| crystal | theory | remark | energy to replace one aluminum atom with ruthenium using the elemental solids as reservoirs [eV] |
|---|---|---|---|
| substitutional Ru on one Al site 5.3 Å below the Al-terminated Al3Ta(110) surface | BEEF-vdW on rescaled rev-vdW-DF2 geometries | the same calculation in rev-vdW-DF2 missed its lab check on pure metals | 0.69 |